Simulation summary

DD-PBE0 on HSE06 geometries predicts that a Ni substitutional on Zr (Ni(Zr)) in m-zirconia (charge 0, spin 1, about C1 symmetry, nucleus: O with 1 Ni at 1.86 Å and 2 Zr at 2.07 to 2.08 Å, 1.86 Å from the atom with the most spin) (remark: a lower, rearranged state exists) has a Fermi contact hyperfine coupling a_iso of ¹⁷O of -2.79 MHz, an electron–nuclear dipolar coupling constant T for ¹⁷O (A∥ = A_iso + 2T) of 3.48 MHz, a ¹⁷O quadrupole coupling constant of -6.19 MHz and a Voronoi spin population of the atom of -0.041 electrons. r2SCAN on HSE06 geometries gives a Rh substitutional on Al (Rh(Al)) in alpha-alumina (R-3c, no. 167) (charge -1, spin 1/2, about C1 symmetry, nucleus: O with 3 Al at 1.77 to 1.89 Å and 1 Rh at 2.16 Å, 2.16 Å from the atom with the most spin) (remark: in a test radical the isotropic part was over 25% off the all-electron value) a Fermi contact hyperfine coupling a_iso of ¹⁷O of -81.2 MHz and an electron–nuclear dipolar coupling constant T for ¹⁷O (A∥ = A_iso + 2T) of -14.7 MHz.